Simulation summary

an isolated pair of neutral Cr and Pd atoms, lowest electronic state found, relative to the separate atoms by scalar-relativistic PBE0 (remark: not checked against measurements) => E<sub>int</sub> at R = 0.25 Å 11220.3 eV, E<sub>int</sub> at R = 0.3 Å 7263.5 eV, E<sub>int</sub> at R = 0.35 Å 4875.1 eV, E<sub>int</sub> at R = 0.4 Å 3401.1 eV, E<sub>int</sub> at R = 0.45 Å 2439.1 eV, E<sub>int</sub> at R = 0.5 Å 1796.5 eV
W(110) (clean surface), reaction Hf(MeCp)2Me(OMe) → C14H19HfO* + H* (by C-H scission; Hf(MeCp)2Me(OMe) = methoxo(methyl)bis(methylcyclopentadienyl)hafnium) at a full inhibitor layer of (dimethylamino)trimethylsilane (bound by SiMe3(NMe2) → SiC5H14N* + ½ H2; 2.0 per nm²), supercell area 1.48 nm², p<sub>gas</sub> = 10 Pa by transition-state theory on optB88-vdW//r2SCAN+rVV10 (remark: not checked against measurements; assumes that the H is carried off; from a constrained structure, not a true saddle; the inhibitors move aside, over an unknown barrier; the top may be a constrained point on the way into the layer; with estimated vibrations) => log10(r<sub>net</sub> / s⁻¹) per site at 150 °C, competing reactions neglected -7.1, log10(r<sub>net</sub> / s⁻¹) per site at 250 °C, competing reactions neglected -6.5, log10(r<sub>net</sub> / s⁻¹) per site at 350 °C, competing reactions neglected -6.2
Al(OMe)3 adsorbed on α-cristobalite SiO2(101) with 4.9 single silanols per nm², coverage 0.61 per nm², intact by rev-vdW-DF2//r2SCAN+rVV10 (remark: the same calculation in r2SCAN+rVV10 missed its lab check; counts from the monomer, though the vapour can be largely dimers) => E<sub>slab</sub>+ads − E<sub>slab</sub> − E<sub>ads</sub>,free -1.75 eV
hafnon (HfO<sub>4</sub>Si), Mo in an interstitial position, μ<sub>i</sub> = μ<sub>i</sub>(pure element) for every species by HSE06 hybrid DFT (remark: a lower state may be missing; an unsure finite-size correction; a hybrid suits this metal reservoir poorly; not checked against measurements) => energy of formation for net charge +6 with the electron chemical potential at the VBM -9.07 eV
bromine loss from adsorbed SiBrCl<sub>2</sub> (SiBrCl<sub>2</sub>* → SiCl<sub>2</sub>* + Br*) on the Si/Ti-terminated C54-TiSi<sub>2</sub>(131) slab with bulk axes a < b < c by harmonic transition-state theory on rev-vdW-DF2 (remark: this method missed its lab check on barriers) => log10 of the forward rate constant in s⁻¹ at 200 °C 12.4, log10 of the forward rate constant in s⁻¹ at 300 °C 12.4, log10 of the forward rate constant in s⁻¹ at 400 °C 12.5, common logarithm of the rate constant of the back reaction in s⁻¹ per site, at 300 °C and unit coverages 2.9
Si(111), with one H on each top Si atom, band of the scissor of CH2 bonded to C and N (mixed with the antisymmetric deformation of CH3 bonded to C; 2 modes per cell) at the reacting site after the step Si-H* + Hf(NEtMe)4 → Si-Hf(NEtMe)3* + HNEtMe, 1.2 nm² cell by DFT (PBEsol) (remark: not checked against measurements; the product may have lower forms; rough, from few k-points) => sum of the two in-plane components of the infrared intensity per cell 0.6 km/mol
gaseous Hf(NMe2)4(OMe2) by PBE0-D3(BJ) => permanent dipole moment 3.22 D, HOMO eigenvalue -5.23 eV, theoretical HOMO-LUMO separation 4.88 eV, ZPE 1068.2 kJ/mol, S°(298 K) 712 J/(mol K), calculated harmonic wavenumber of the strongest IR absorption band 2945 1/cm
antipolar orthorhombic (Pbca) HfO2 with Al on 6.25% of the cation sites, Sc on 6.25% of the cation sites and compensating vacancies on 3.12% of the O sites, stress-free, one quasi-random Hf28Al2Sc2O62 cell by HSE06 on r2SCAN+rVV10 geometries (remark: not checked against measurements) => relative energy with respect to the ferroelectric Pca2_1 phase 1.5 meV per formula unit
reaction Ru(CH2CHCHCH2)(PhEt)* → Ru(PhEt)* + CH2CHCHCH2* on Ru(10-11), PhEt: ethylbenzene by rev-vdW-DF2 (remark: the barrier may be far too high, as the path may not begin at the reactant's lowest pose; the saddle is mainly another motion than the bond's breaking) => Ru-C separation at the saddle point for the dissociating bond 2.38 angstrom, absolute value of the transition-state imaginary frequency, frozen slab 88 1/cm, net adsorbate charge at the transition state from Bader analysis -0.75 e, change in forward activation energy on including zero-point energy -0.04 eV
H-occupied O vacancy in amorphous In-Zn oxide with In:Zn = 2:1, average of 4 sites, each coordinated by 4 In by HSE06 hybrid DFT (remark: a learned potential made the glass; not checked against measurements) => reaction energy of H<sub>2</sub> gas with the vacancy to fill it, per H atom, charge +2 empty and +1 filled, Fermi level at the conduction band edge (CBM), negative if favorable 0.22 eV
P on Si's site with added H near the interface of HfO2/SiO2 on Si0.75Ge0.25(001) strained to Si, 3.1 Å from interface 1 into the Si<sub>0.75</sub>Ge<sub>0.25</sub>, whose upper (001) face abuts SiO<sub>2</sub> by r2SCAN meta-GGA (remark: one site in one model; the passivant doesn't stay bonded at the defect; not checked against measurements) => energy change upon passivation, with atoms supplied by or released as H<sub>2</sub> molecules and the Fermi energy at the center of the Si<sub>0.75</sub>Ge<sub>0.25</sub> bandgap (negative when exothermic) 0.51 eV
elementary reaction *Al(Me-amd)(CH<sub>3</sub>)<sub>2</sub> → *Al(Me-amd)(CH<sub>3</sub>) + *CH<sub>3</sub> on CoAl(110) (Al/Co termination), Me-amd: N,N'-dimethylacetamidinate by optB88-vdW//rev-vdW-DF2 (remark: the same calculation in rev-vdW-DF2 missed its lab check) => transition-state level on the energy profile, with the gas-phase reactant as zero -1.61 eV